Simulation summary

ordered W$_{0.375}$Mo$_{0.625}$N [#8] | r²SCAN+SOC | N(E) within ~0.4 eV of E$_F$ 0.347 states/eV per atom
CoPd [#166], neutral cobalt vacancy defect, in the palladium-rich limit, using a cell of 32 atoms | PBEsol | energy of formation 1.55 eV